Simulation summary

| crystal | symmetry | case | method | remark | result | measured |
|---|---|---|---|---|---|---|
| AlNbRu2 | Fm-3m | neutral Nb_Ru center, supercell size: 32 atoms, reference: pure elements | PET-MAD-S 1.6 (machine-learned potential) | - | ΔE_f 2.4 eV | - |
| (010)-oriented C6Ge2SiSn3 surface | Cm | slab thickness = 15.3 Å | GGA-PBE | - | electron affinity (EA) 4.5 eV | - |
| Al5Ga3Te4Se4 | - | sheet | PBE0@PBE | doubtful | ionization potential 5.9 eV | - |
| (0001)-oriented α-quartz silica surface | P3121 | slab thickness = 11.0 Å | GGA-PBE | - | ionization potential 8.4 eV | SiO2 (amorphous): ionisation energy = 9.4 eV |
| lead(II) oxide (PbO) | Pmn21 | nanosheet, 3-layer slab | LDA | - | ionization potential 4.9 eV | - |
| Mo4S3Se4Te | Pm | neutral V_Mo center (next to 3 S, 2 Se and 1 Te), supercell size: 24 atoms, reference: pure elements | LDA | doubtful: it includes the strain energy of another functional's geometry | ΔE_f 4.7 eV | - |
| (11-20)-oriented Al2NP surface | P3m1 | slab thickness = 8.6 Å | GGA-PBEsol | - | ionization potential 5.0 eV | - |
| Ag3PbSi2Y3 | P-6 | - | LDA | doubtful: it includes the strain energy of another functional's geometry | ΔE_f -0.6 eV atom⁻¹ | - |
| Bi4GeSe8Sn | Cm | nanosheet, 1 layer thick | HSEsol | doubtful | ionization potential 6.0 eV | - |
| (010)-oriented Al2As2In3P3 surface | Cm | slab thickness = 6.1 Å | GGA-PBEsol | - | mean NN distance 2.430 Å; geometric slab thickness excluding atomic radii 4.788 Å; min. internuclear distance 2.331 Å | - |
| CdSiNSb | P3m1 | (11-20) surface, 5.9 Å film | GGA-PBE | - | theoretical minimum direct energy gap 0.961 eV | - |
| CdCl6Cs2Hg | Fm-3m | - | RPBE | - | ΔE_f -1.6 eV atom⁻¹ | - |
| BiI3-type vanadium(III) bromide | - | - | HSE | - | net magnetization 0.5 μB per atom | - |
| Al4InSb5 | Cm | Ge_Sb center (site 5 of 5), 1 out of 15 | r²SCAN | - | unit cell dimension a 7.614 Å; lattice parameter b 4.400 Å; unit cell dimension c 18.16 Å; ⟨d⟩ from the doped site to its 4 NNs 2.522 Å; change in average atomic volume -1.654 % | - |
| GaAlAs2 | Pmc21 | - | GGA-PBE | doubtful: it includes the strain energy of another functional's geometry | ΔE_f -0.4 eV atom⁻¹ | - |
| Hf2O8TiZr | P-42m | - | GGA-PBE | - | ρ 7.890 g/cm3; mean NN distance 2.005 Å; unit cell dimension a 5.079 Å; unit cell dimension c 5.092 Å; average bond length from Zr to its 4 closest atoms 2.119 Å; average bond length from Ti to its 4 closest atoms 1.870 Å | - |